First-principles data

Hf3S2Te4 (space group P3m1, no. 156) | TM | DOS within ~0.2 eV of EF: 0.178 states/eV per atom